## PbZrO$_3$(001) [Pbam] with a CuAlO$_2$(01$\bar{1}$2) [R$\bar{3}$m] overlayer
r2SCAN+rVV10 results
work of separation: 1.88 J/m2
shortest interfacial contact distance: 1.92 Å
interface dipole Δ: 1.48 eV

## Pm-3m MgAg(100) on P21/c La2SiO5(100)
r2SCAN+rVV10 results
shortest interfacial contact distance: 2.02 Å
interface dipole Δ: 2.26 eV

## I4/mmm Sr2ZnN2(001) on F-43m InP(100)
r2SCAN+rVV10 with HSE06 band edges results
valence-band offset (Sr$_2$ZnN$_2$ minus InP): 0.371 eV
conduction-band offset (Sr$_2$ZnN$_2$ minus InP): 0.610 eV

## I4/m Ta4N5(100) on R-3m BaGeF6(11-20)
r2SCAN+rVV10 with HSE06 band edges results
remark: this method failed a lab check: a barrier's change between two metals on one substrate
Φ$_{Bn}$: 2.13 eV
Φ$_{Bp}$: 6.42 eV

## V$_3$Sb(100) [Pm$\bar{3}$n] with an In(001) [I4/mmm] overlayer
r2SCAN+rVV10 results
work of separation: 2.19 J/m2
shortest interfacial contact distance: 2.75 Å
interfacial contact potential: 0.471 eV

## Nb$_2$AlC(10$\bar{1}$0) [P6$_3$/mmc] with an In(110) [I4/mmm] overlayer, lattice match 2
r2SCAN+rVV10 results
work of separation: 1.86 J/m2
shortest interfacial contact distance: 2.46 Å
interfacial contact potential: -0.100 eV

## trigonal HgNi$_2$Se$_3$ in P$\bar{3}$m1
DFT-r2SCAN results
heat of formation: -0.34 eV per atom

## CuAl$_2$(101) [I4/mcm] with a TiGa$_3$(001) [I4/mmm] overlayer, lattice match 3
r2SCAN+rVV10 results
work of separation: 2.57 J/m2
shortest interfacial contact distance: 2.41 Å
interfacial contact potential: -0.400 eV

## Ca$_2$Ge(100) [Pnma] with a Ca$_2$Si(100) [Pnma] overlayer, lattice match 2
r2SCAN+rVV10 results
work of separation: 1.71 J/m2
shortest interfacial contact distance: 3.05 Å
interface dipole Δ: -0.0749 eV

## BiCuS$_2$(001) [Pnma] with an AlTi$_4$N$_3$(0001) [P6$_3$/mmc] overlayer
r2SCAN+rVV10 results
remark: this method failed a lab check: work of separation
work of separation: 3.38 J/m2

## Ni$_2$Si/BAs(001) metal-semiconductor junction
DFT-r2SCAN results
interfacial energy: 1.46 J/m2

## F-43m InP(110) on P63/mmc SrIn2P2(10-10)
r2SCAN+rVV10 with HSE06 band edges results
valence-band offset (InP minus SrIn$_2$P$_2$): -1.45 eV
conduction-band offset (InP minus SrIn$_2$P$_2$): -1.08 eV

## NaMgAs(001) [P4/nmm] with a ThSe$_2$(100) [Pnma] overlayer
r2SCAN+rVV10 results
work of separation: 0.414 J/m2
shortest interfacial contact distance: 2.93 Å
interface dipole Δ: 2.14 eV

## F-43m CdSe(110) on Pm-3m BaSnO3(100)
r2SCAN+rVV10 results
work of separation: 0.945 J/m2
shortest interfacial contact distance: 2.29 Å
interface dipole Δ: 1.24 eV

## cubic Ag$_7$Sn in Fm$\bar{3}$m
DFT-r2SCAN results
heat of formation: 0.01 eV per atom

## GaN/In$_{0.0625}$Al$_{0.5}$Ga$_{0.4375}$N interface, strained to GaN (10$\bar{1}$0)
HSE06 + SOC results
conduction-band offset (In$_{0.0625}$Al$_{0.5}$Ga$_{0.4375}$N minus GaN): 0.289 eV
calculated energy gap of GaN: 3.22 eV
calculated energy gap of In$_{0.0625}$Al$_{0.5}$Ga$_{0.4375}$N: 3.66 eV

## bilayer with SnSe on top of SnSe$_2$
r2SCAN+rVV10 with HSE06 band edges results
remark: unreliable, as it has next to no gap
conduction-band offset (SnSe minus SnSe$_2$): 1.33 eV

## CdSe(10$\bar{1}$0) [P6$_3$mc] with a BaCu$_2$Se$_2$(101) [Pnma] overlayer
r2SCAN+rVV10 results
work of separation: 0.895 J/m2
shortest interfacial contact distance: 2.47 Å
interface dipole Δ: -0.0856 eV

## CdTe(110) [F$\bar{4}$3m] with a Co(111) [Fm$\bar{3}$m] overlayer
r2SCAN+rVV10 results
remark: this method failed a lab check: work of separation
work of separation: 1.42 J/m2

## Pb$_2$O$_3$(10$\bar{1}$) [P2$_1$/c] with a Li$_3$NbO$_4$(110) [I$\bar{4}$3m] overlayer
r2SCAN+rVV10 results
work of separation: 0.716 J/m2
shortest interfacial contact distance: 1.80 Å
interface dipole Δ: -0.644 eV

## P63/mmc La(0001) on I41/amd HfSiO4(100), fit 2
r2SCAN+rVV10 results
remark: this method failed a lab check: work of separation
work of separation: 1.68 J/m2

## Ga$_2$AsP(100) [P$\bar{4}$m2] [zincblende (110)] with a Sb$_2$Te(0001) [P$\bar{3}$m1] overlayer, lattice match 2
r2SCAN+rVV10 results
shortest interfacial contact distance: 2.82 Å
interface dipole Δ: -0.380 eV

## LiO(10$\bar{1}$2) [P6$_3$/mmc] with a ZrSiO$_4$(110) [I4$_1$/amd] overlayer
r2SCAN+rVV10 results
work of separation: 1.70 J/m2
shortest interfacial contact distance: 1.77 Å
interface dipole Δ: 1.50 eV

## Ca$_3$Ti$_2$O$_7$(100) [Cmc2$_1$] with an InGa$_3$N$_4$(010) [Cm] [wurtzite (11-20)] overlayer
r2SCAN+rVV10 results
work of separation: 2.29 J/m2
shortest interfacial contact distance: 2.02 Å
interface dipole Δ: 3.16 eV

## HfTeS$_4$ in bilayer form
r2SCAN+rVV10 results
remark: this method failed a lab check: work of separation
work of separation: 0.255 J/m2

## GaAs(110) [F$\bar{4}$3m]/CaZrO$_3$(010) [Pnma] interface, lattice match 4
r2SCAN+rVV10 with HSE06 band edges results
valence-band offset (GaAs minus CaZrO$_3$): 3.55 eV
conduction-band offset (GaAs minus CaZrO$_3$): -0.782 eV

## InAs(110) [F$\bar{4}$3m] with a NiSb(10$\bar{1}$0) [P6$_3$/mmc] overlayer
r2SCAN+rVV10 results
remark: this method failed a lab check: work of separation
work of separation: 0.716 J/m2

## CaO(100) [Fm$\bar{3}$m]/Ag$_2$O$_3$(010) [Fdd2] interface
r2SCAN+rVV10 with HSE06 band edges results
valence-band offset (CaO minus Ag$_2$O$_3$): 0.191 eV
conduction-band offset (CaO minus Ag$_2$O$_3$): 3.80 eV

## Zn$_3$Mo$_2$O$_9$(101) [P2$_1$/m] with a TiB$_2$(10$\bar{1}$2) [P6/mmm] overlayer
r2SCAN+rVV10 results
remark: this method failed a lab check: work of separation
work of separation: 2.98 J/m2

## Pm-3n V3Sn(111) on R-3m RbNdO2(0001)
r2SCAN+rVV10 results
shortest interfacial contact distance: 3.55 Å
interface dipole Δ: 2.55 eV

## bilayer with BN on top of MgPSe$_3$
r2SCAN+rVV10 with HSE06 band edges results
conduction-band offset (BN minus MgPSe$_3$): 2.49 eV

## TaNbO2N2 in C2/m
r2SCAN+rVV10 results
r2SCAN+rVV10 work of adhesion W$_{ad}$ with Ag(001): 0.75 J/m2
interfacial energy γ with the silver (001) surface calculated using r2SCAN+rVV10: 1.65 J/m2
ratio of work of adhesion to work of cohesion for the interface with Ag(001) (DFT, r2SCAN+rVV10): 0.29